Formula, Space group, Case, Functional, Remark, Result
SrAuP, I-4m2, "neutral P_Au defect, 30-atom cell, from the pure elements", vdW-DF2, doubtful: it includes the strain energy of another functional's geometry, formation energy 0.60 eV
Cu2PSe4, I-42m, "Te_Se defect, 1 in 20", PET-MAD-S 1.6 (machine-learned potential), -, substitution energy 0.35 eV